[PBE] ordered W0.25Mo0.75S2 [Pm], 2D slab, 2 monolayers: calculated band gap = 1.23 eV
[PBEsol] LaBa2TaO6 [C2/m]: atomic volume = 15.9 A^3/atom
[LDA] InH2F [P4/mmm]: mean density of states in a window of roughly ±0.4 eV centred on E_F = 0.070 states/eV per atom
[PBEsol] ordered Zr0.75Ti0.25Re2 [P3m1]: mean density of states in a window of roughly ±0.4 eV centred on E_F = 0.984 states/eV per atom, VRH shear modulus G = 72.59 GPa, E_VRH = 200.0 GPa, largest normal-mode wavenumber at the simulation cell's Brillouin-zone center = 256.1 cm^-1, energy of mixing ΔE_mix (reference states: ZrRe2 and TiRe2, both in space group P63/mmc) = 3.274 meV per atom, Voigt-Reuss-Hill Poisson ratio ν_VRH = 0.377
[PBEsol] ZrGeSi [Fdd2]: mean density of states in a window of roughly ±0.2 eV centred on E_F = 0.345 states/eV per atom
[MACE-MPA-0 (machine-learned potential)] ordered W0.5Mo0.5S2, neutral molybdenum on the tungsten site in a sheet, 36-atom cell, μ_i = μ_i(pure element): energy of formation = -0.10 eV
[HSE06] MgCdS2 [P3m1], (11-20) surface, 4.1 Å film: calculated band gap = 3.93 eV
[HSEsol] HfGeO4 [P2/c]: calculated band gap = 5.25 eV
[PBEsol] Mg3ZnSe4 [Cmmm], In substituting for Mg (site 2 of 2), 1 in 12: length of lattice vector a = 7.685 angstrom, lattice parameter b = 10.89 angstrom, c-axis length = 3.834 angstrom, average distance from the impurity site to the 6 nearest atoms = 2.763 angstrom, ΔV/V (per-atom volumes) = 1.379 %
[PBEsol] TiAlN2 [P3m1], (11-20)-oriented surface, film 6.3 angstroms in thickness: E_vac − E_VBM = 3.55 eV
[PBEsol] ordered Mo0.5W0.5O3 [P4mm]: largest normal-mode wavenumber at the simulation cell's Brillouin-zone center = 1009 cm^-1
[r2SCAN+rVV10] TiTaRu2 [P4/mmm] (remark: doubtful: it includes the strain energy of another functional's geometry): formation energy from the elements = -0.60 eV per atom
[PBE+D3(BJ)] ordered W0.5Mo0.5Se2 [P-6m2], chromium substituting for molybdenum, -1.2% biaxial strain in the (0001) plane, 1/4 doping (remark: doubtful): substitution energy = 0.69 eV
[PBEsol] Ag2NiSn [Pmn21], (100) surface, 9.1 Å film: mean density of states in a window of roughly ±0.2 eV centred on E_F = 0.534 states/eV per atom
[PBEsol] RuCo [P-3m1], (10-10)-oriented surface, film 4.6 angstroms in thickness: mean density of states in a window of roughly ±0.2 eV centred on E_F = 1.409 states/eV per atom, spin polarization around the Fermi energy = -33.59 %, maximum local spin moment = 1.765 μ_B
[SevenNet-l3i5 (machine-learned potential)] NbMoN2 [P-6m2] (remark: without LO-TO splitting): top zone-centre optical mode = 682 cm^-1
[r2SCAN] HfMoZrTi2N5 [Cm] (remark: doubtful: the cell and its end members may not have kept one structure): energy of mixing ΔE_mix (reference states: Hf2ZrTi2N5 and Mo2ZrTi2N5, both in space group C2/m) = -8.883 meV per atom
[PBE] HfSiO4 [Cmmm], (010)-oriented surface, film 9.8 angstroms in thickness (remark: doubtful: it includes the strain energy of another functional's geometry): specific surface energy = 1.41 J m-2
[r2SCAN+D4] SrCdSi3 [I4mm], (100)-oriented surface, film 9.3 angstroms in thickness (remark: doubtful): mean density of states in a window of roughly ±0.2 eV centred on E_F = 0.490 states/eV per atom
[AM05] ordered Ge1.5Si1.5N4 [P-6], boron substituting for germanium, substitution level 1/6 (remark: doubtful: the moment doesn't fit the electron count, so bands are partly filled on this k-mesh): calculated largest E_g near the Fermi energy = 2.919 eV, calculated highest occupied to lowest unoccupied eigenvalue gap = 0.000 eV
[PBEsol] Li4Ag8ZnGa3 [Pm-3m]: atomic volume = 15.1 A^3/atom
[r2SCAN+D3(BJ)] Pd3P2S8 [P-3m1], 2D slab, 2 monolayers: CBM depth below vacuum = 4.73 eV
[PBE] Li5Al4 [P-3m1]: atomic volume = 16.0 A^3/atom
[HSE06] Zr2SnPtS8 [C2/m], 2D slab, 2 monolayers: calculated band gap = 1.90 eV
[LDA] ordered YPtSn0.5Ge0.5 [P-4m2]: mean density of states in a window of roughly ±0.4 eV centred on E_F = 0.949 states/eV per atom
[PET-OMat-S+D3(BJ) (machine-learned potential)] ordered Cd0.25Zn0.75S0.5Se0.5 [P3m1]: formation energy from the elements = -0.69 eV per atom
[HSEsol] Al3PAs2 [Cc]: calculated largest E_g near the Fermi energy = 2.050 eV, calculated highest occupied to lowest unoccupied eigenvalue gap = 2.050 eV
[LDA] Ga4AlAs2PSb2 [Cm]: conduction-band effective mass = 0.05 mₑ
[LDA] β-Ge3N4 [P63/m], (0001) surface, 4.6 Å film: CBM depth below vacuum = 5.94 eV
[HSE06] ordered Zr0.5Ti0.5NI [Pmm2], 2D slab, 2 monolayers: calculated band gap = 1.08 eV
[optB88-vdW] ordered Sb2Se1.5S1.5 [P2/m], 2D slab, 2 monolayers: CBM depth below vacuum = 5.32 eV
[PBEsol] CuO [P42/mmc]: mean density of states in a window of roughly ±0.2 eV centred on E_F = 0.547 states/eV per atom, avg. Fermi velocity v_F = 3.054 10⁵ m/s